Calculated properties

- hafnium(IV) oxide [Pca2_1], carbon dopant on an oxygen site paired with a carbon dopant on an oxygen site, charge -1, spin 1/2, on the O site with 4 Hf at a mean 2.18 Å and the O site with 4 Hf at a mean 2.18 Å, about C1 symmetry, nucleus: Hf with 6 O at 2.05 to 2.27 Å and 1 C at 2.33 Å, 3.56 Å from the atom with the most spin: r2SCAN on HSE06 geometries (remark: hardly checked against measurements for such a metal; the electron may be partly the host's own; the orbital term is left out, and may be large; the isotropic part lacks core polarization) isotropic hyperfine coupling constant of ¹⁷⁷Hf 73.1 MHz, ¹⁷⁷Hf anisotropic hyperfine parameter b (A∥ = a + 2b) 3.78 MHz